DFT results

- KPt₂Te₃ in R3̄m, No. 166: r2SCAN+rVV10 energy spacing of the two uppermost valence bands 0.40 eV
- CuSbS in Pmn2₁, No. 31: DFT-r2SCAN dNN(Cu–S) 2.41 angstrom, dNN(Sb–S) 2.48 angstrom
- HfCo2Ga3 in P6/mmm: DFT-r2SCAN interband ε2 at 3 eV 13, interband ε2 at 5 eV 13
- Y₃PN₅ in I4/mcm, No. 140: DFT-r2SCAN Y 4d orbital occupancy per atom 1.4, centroid of the occupied Y 4d PDOS (EF = 0) -2.84 eV, P 3p orbital occupancy per atom 1.1, centroid of the occupied P 3p PDOS (EF = 0) -5.32 eV, N 2p orbital occupancy per atom 4.2, centroid of the occupied N 2p PDOS (EF = 0) -2.64 eV
- Chevrel-phase BaMo₆S₈: DFT-r2SCAN interband ε2 at 0.5 eV 13, interband ε2 at 0.75 eV 8.4, interband ε2 at 1 eV 4.2, interband ε2 at 1.25 eV 1.6, interband ε2 at 1.5 eV 0.94, interband ε2 at 2 eV 5.0
- Hf3Ti2Ge3 in P63/mcm: DFT-r2SCAN ωp 2.57 eV, root-mean-square Fermi velocity 3.27 ×10⁵ m/s, ρ0λ product 25.5 ×10⁻¹⁶ Ω m², ωp,min 2.36 eV, Drude plasma energy (maximum over directions) 2.94 eV, figure of merit ρλ along the optimal transport axis 18.9 ×10⁻¹⁶ Ω m²
- beta-sodium diuranate: DFT-r2SCAN m*_DOS (electrons) 18 m₀, effective density of states at the conduction band edge at 300 K 1.9e+21 per cm³, energy of the next conduction band above the lowest one 0.00 eV, effective hole mass 4.0 m₀, valence band DOS mass 4.3 m₀, NV (300 K) 2.2e+20 per cm³
- Zr₄ZnAs in P4/mcc, No. 124: DFT-r2SCAN PDOS(EF) of zirconium 4d orbitals per eV per atom of Zr 0.92, PDOS(EF) of zinc 3d orbitals per eV per atom of Zn 0.027, PDOS(EF) of arsenic 4s orbitals per eV per atom of As 0.016, PDOS(EF) of arsenic 4p orbitals per eV per atom of As 0.10